DFT results

| compound | case | method | result |
|---|---|---|---|
| gas-phase abstraction TS for RhH(CO)₄ + F → Rh(CO)₄ + HF | doublet path | ωB97X-D3(BJ) | unsigned imaginary frequency νi 852 cm-1; Rh–F bond length (additional bond between the reactants) 2.37 angstrom; Mayer bond order of the extra rhodium–fluorine bond connecting the two reactant fragments 0.42; sum of Hirshfeld charges on the atoms of the first reactant 0.42 e; net spin population on the first reactant fragment 0.77 |
| gas-phase protonolysis TS for SiHCl(NH₂)₂ + NH₃ → SiH(NH₂)₃ + HCl | singlet path, step 2 of 2 | ωB97X-D3(BJ) | unsigned imaginary frequency νi 494 cm-1; sum of Hirshfeld charges on the atoms of the first reactant -0.18 e |
| gas-phase protonolysis TS for NbH₂Cl₃ + H₂ → NbH₃Cl₂ + HCl | singlet path | ωB97X-D3(BJ) | unsigned imaginary frequency νi 236 cm-1; Nb–H bond length (additional bond between the reactants) 2.25 angstrom; Mayer bond order of the extra niobium–hydrogen bond connecting the two reactant fragments 0.14; sum of Hirshfeld charges on the atoms of the first reactant -0.01 e |
| the first transition state in the aqueous cleavage of the Ga-O bond of Ga(OH)2(H2O)-OZn(OH)(H2O)2 (a cluster model of an oxide of In, Ga, Zn or Sn, such as IGZO or ITO) by oxalic acid | 3 further explicit waters, etchant at 1 mol/L, a path on which the metal first binds the new group; at this point: Ga-O forms | B3LYP-D4/C-PCM | imag. freq. (abs. value) 44 cm-1 |
| the transition state of the gas-phase silylation SiH2I2 + SiH2Cl2 → SiHCl2SiHI2 + H2 | singlet path | ωB97X-D3(BJ) | unsigned imaginary frequency νi 1257 cm-1; H–Si bond length (additional bond between the reactants) 1.61 angstrom; Mayer bond order of the extra hydrogen–silicon bond connecting the two reactant fragments 0.36; sum of Hirshfeld charges on the atoms of the first reactant -0.04 e |
| first transition state in the aqueous cleavage of the Ga-O bond of Ga(OH)2(H2O)-OZn(OH)(H2O)2 (a cluster model of an oxide of In, Ga, Zn or Sn, such as IGZO or ITO) by HCl | 3 further explicit waters, etchant at 1 mol/L, its parts already together, a path on which the metal first binds the new group; at this point: Ga-Cl forms | B3LYP-D4/C-PCM | imag. freq. (abs. value) 38 cm-1 |
| transition state for aqueous cleavage of the W-O bond in the WO₂(OH)-OWO₂OH cluster model of WO₃ by OH⁻ | 4 further explicit waters, etchant at 1 mol/L, hydrolysis; at this point: W-O breaks | B3LYP-D4/C-PCM | imag. freq. (abs. value) 39 cm-1 |
| gas-phase protonolysis TS for WF₆ + PH₃ → W(PH₂)F₅ + HF | singlet path | ωB97X-D3(BJ) | unsigned imaginary frequency νi 1005 cm-1; sum of Hirshfeld charges on the atoms of the first reactant -0.24 e |